Simulation summary

We ran rev-vdW-DF2 on ordered BiSbSe0.5Te2.5 (#10) and found that its enthalpy of mixing ΔH_mix from the P2/m end members Sb4SeTe5 and Bi4SeTe5 is 3.760 meV per atom.